Simulation summary

Ba2YCu3O7 (Pmmm) / HSEsol / bulk modulus: 132 GPa; vs measured: bulk modulus 103 GPa (oxygen-deficient O7-δ, high-pressure X-ray diffraction)
Bi<sub>3</sub>(TeO<sub>6</sub>)(BO<sub>3</sub>) (No. 173), with r2SCAN cell and atomic positions / r2SCANh / theoretical E<sub>g</sub> (direct): 4.11 eV
NbBr<sub>5</sub> (niobium bromide) (No. 2), geometry: r2SCAN-rVV10 / DD-r2SCANH with spin-orbit coupling / theoretical VBM–CBM gap: 2.88 eV; vs measured: NbBr5 (phase not stated): band gap 2.0 eV
ZnWO<sub>4</sub> (zinc tungsten oxide) (No. 13) / r2SCANh (remark: the highest polar mode's) / ω<sub>TO</sub>(Γ): 880 1/cm